According to r2SCAN+rVV10, Li17Mg5Pd7Ge7Te4 (R3m) has an energy of formation of -0.69 eV per atom.

At the HSE06 level, GaYTe2 (R-3m, no. 166) shows a theoretical least direct gap of 1.32 eV and a theoretical band gap with spin-orbit coupling of 0.13 eV.

According to r2SCAN+rVV10, Al6(C3H8N6)F20·2H2O (P1, no. 1) has a bulk modulus of 39 GPa.

At the r2SCAN level, TaNbO4 (C2/m) shows a lattice thermal conductivity along a at 300 K by the Boltzmann equation in r2SCAN of 9.92 W/(m K), a lattice thermal conductivity along b at 300 K by the Boltzmann equation in r2SCAN of 14.79 W/(m K), a lattice thermal conductivity along c at 300 K by the Boltzmann equation in r2SCAN of 9.54 W/(m K), a free path beyond which half of the heat is carried at 300 K by the Boltzmann equation in r2SCAN of 59.3 nm, a mean lattice thermal conductivity with one isotope of each element at 300 K by the Boltzmann equation in r2SCAN of 11.30 W/(m K) and a share of the heat-carrying phonons' scattering that is by four-phonon collisions at 300 K by the Boltzmann equation in r2SCAN of 4.0 %.

According to r2SCAN, Mn4CuNaTe6 (Cm, no. 8) has a bulk modulus of 37 GPa.

At the r2SCAN level, delafossite CuGaO2 (R-3m) (temperature: 300) shows a lattice thermal conductivity along c at 300 K by the Boltzmann equation in r2SCAN of 42.83 W/(m K).

At the r2SCAN level, TaMg2N3 (Cmc2_1, no. 36) shows a shear modulus of 57 GPa and a Young's modulus of 150 GPa.

At the r2SCAN level, Zn4SeS3 (P63mc) shows a bulk modulus of 74 GPa.

At the PBE0 level, Zr3GeO8 (I-42m) shows a band gap by PBE0 of 6.49 eV.

At the r2SCAN level, SiOSe (P21/c) shows a volume of 22.4 Å³ per atom.

According to r2SCAN, with independent particles, CaF2-type nickel disilicide has a film's extinction coefficient k at 365 nm of 3.60 and a film's refractive index n at 365 nm of 2.86.

At the r2SCAN+rVV10 level, CaGe4Se5 (P1, no. 1) shows a shear modulus of 23 GPa and a Young's modulus of 58 GPa.

According to AMSET without the carriers' screening of phonons (r2SCAN's bands fitted to HSE06's, with spin-orbit coupling), Sn2Na2Rb2Sb2BrCl (P-3m1, no. 164) has a share of polar phonons in the pure crystal's scattering of electrons at 600 K of 84 %, a ratio of the best axis's peak power factor with electrons at 600 K by AMSET to the worst axis's at that doping of 34.2, a peak power factor with electrons at 600 K by AMSET along the best axis of 39.0 μW/(cm K²), a conductivity with 10¹⁹ electrons per cm³ at 600 K by AMSET of 41 S/cm and a mobility with 10¹⁹ electrons per cm³ at 600 K by AMSET of 26 cm²/(V s).

At the MPB, on r2SCAN with the gap of HSE06 level, Sn5Ti2Hf9O32 (P2, no. 3) shows a shortest wavelength at which a waveguide's dispersion is anomalous of 566 nm.

At the PBEsol level, Sc12C5S7 (C2/m, no. 12) shows a resistivity at 300 K of a square wire 8 nm wide of 47.2 μΩ cm.

According to r2SCAN, V3B7 (C2/m, no. 12) has a net moment of 0.00 μB per atom.

According to HSE06, ZrScAcBaO6 (P1, no. 1) has a theoretical least direct gap of 5.51 eV and a theoretical band gap with spin-orbit coupling of 5.46 eV.

According to Boltzmann equation in r2SCAN+U, with Mg's mass set to 65.4, Cu4MgTa3O12 (R3) (temperature: 300, mass of: Mg, mass: 65.4) has a mean width of the phonons, as a share of their frequency, at 300 K by the Boltzmann equation in r2SCAN+U, with one element's mass changed of 2.43 %, a share of the lattice thermal conductivity that is tunnelling between modes at 300 K by the Boltzmann equation in r2SCAN+U, with one element's mass changed of 13.60 %, a share of the heat-carrying phonons' scattering that is by four-phonon collisions at 300 K by the Boltzmann equation in r2SCAN+U, with one element's mass changed of 8.9 % and a free path beyond which half of the heat is carried at 300 K by the Boltzmann equation in r2SCAN+U, with one element's mass changed of 42.6 nm.

At the r2SCAN+rVV10 level, Sn3La5O (I4/mcm, no. 140) shows an energy of formation of -1.45 eV per atom.

According to r2SCAN, Cu3LaPb2O7 (Pmmm, no. 47) has a volume of 13.2 Å³ per atom.

At the r2SCAN+rVV10 level, MgInAlS4 (Imma) shows a theoretical band gap of 1.59 eV.

According to r2SCAN, LaFe6Pd2TlSb24 (P2) (temperature: 300) has a lattice thermal conductivity along c at 300 K by the Boltzmann equation in r2SCAN of 2.10 W/(m K).

At the r2SCAN level, YCa3O4 (Cmmm, no. 65) shows a density of 4.13 g/cm³, an energy above competing phases of 71 meV/atom, a cohesive energy of 5.87 eV/atom and a states at Fermi level of 0.19 per eV per atom.

At the r2SCAN+U level, copper(II) titanate (P1, no. 1) (temperature: 300) shows a share of the heat-carrying phonons' scattering that is by four-phonon collisions at 300 K by the Boltzmann equation in r2SCAN+U of 5.7 % and a free path beyond which half of the heat is carried at 300 K by the Boltzmann equation in r2SCAN+U of 36.4 nm.